rSCAN predicts that MnCu₂Ga intermetallic (space group Fm3̄m, cubic) (started as I4/mmm) (remark: doubtful: it includes the strain energy of another functional's geometry) has a ΔE (vs. Fm3̄m phase) of 0.95 meV/atom.
LAK gives In6AsN5 (space group P31m) a volume per atom of 18.0 A^3/atom.
r2SCAN meta-GGA predicts that SnTiSSe₃ (space group Pm, monoclinic) has a density of states within about 0.2 eV of the Fermi energy of 0.211 states/eV per atom.
DFT-LDA predicts that niobium (space group Cccm, orthorhombic) has a calculated band gap of 0.00 eV. Experimentally, Nb (phase not stated) has a band gap of 0 eV (a metal, no gap).
AM05 predicts that Zr₆CSb (space group R3̄, rhombohedral) has a density of states within about 0.2 eV of the Fermi energy of 0.781 states/eV per atom.
r2SCAN meta-GGA predicts that Mg₃PtAg₂ intermetallic (space group P4/mmm, tetragonal) has a volume per atom of 17.1 A^3/atom.
WC predicts that V₃Si₄Ge₂ (space group C2, monoclinic) has a density of states within about 0.2 eV of the Fermi energy of 0.584 states/eV per atom.
HSE06+BSE predicts that α-krypton difluoride (at 2 GPa) has a binding energy of the first direct exciton of 4.272 eV and an energy of the first bright exciton of 2.243 eV.
r2SCAN meta-GGA gives the cadmium tin telluride CdSnTe₂ (space group P4/mmm, tetragonal) (on the lattice of PbSnTe2) a density of states within about 0.2 eV of the Fermi energy of 0.222 states/eV per atom and a mean magnitude of the group velocity on the Fermi surface of 5.763 10⁵ m/s.
EV93 gives BaSiTe3 (space group C2/m) an effective mass of electrons of 0.75 mₑ.
rVV10 predicts that C₁₆H₂₈N₂S₂Zn (space group C2, monoclinic) has a compression modulus of 11 GPa.
DFT-LDA gives CH3Br (space group P21/c) (on the lattice of CH3Cl) a calculated lowest direct band-gap energy E_dir of 4.244 eV.
DFT-LDA predicts that Sc₄Sb₂Se₉ (space group Cm, monoclinic) has a formation energy per atom of -1.28 eV per atom.
r2SCAN meta-GGA gives the calcium palladium gallium germanide CaPdGa₂Ge (space group I4mm, tetragonal) a calculated band gap of 0.00 eV.
BEEF-vdW predicts that Ni₂Pd₈Ga intermetallic (space group C2/m, monoclinic) has a calculated band gap of 0.00 eV.
SevenNet-l3i5 (machine-learned potential) gives KInF3 (space group R-3) a C44 of 11.04 GPa, a polycrystalline Poisson's ratio ν (Hill average) of 0.340, a polycrystalline longitudinal sound velocity of 3.490 km/s, a polycrystalline transverse sound velocity of 1.718 km/s and a ΘD (elastic) of 213.5 K.